Simulation summary

Q: What does PBEsol on rescaled r2SCAN geometries give for (111) cleavage through a layer of interstitial He in cubic metallic rhodium (Fm3̄m, no. 225) (He areal density 4.0 nm⁻², i.e. 1 per 4 in-plane primitive cells, uncharged cell, interlayer spacing 2.19 Å at the cut) (remark: not checked against measurements; may be of another magnetic state)?
A: The relaxed ΔW_sep per He atom (bulk-to-surface E_seg, negative if embrittling) is -5.09 eV, the relaxed (W_sep − W_sep,pure)/W_sep,pure is -67.2 % and the relaxed cleavage energy (sum over both faces) is 1.611 J/m².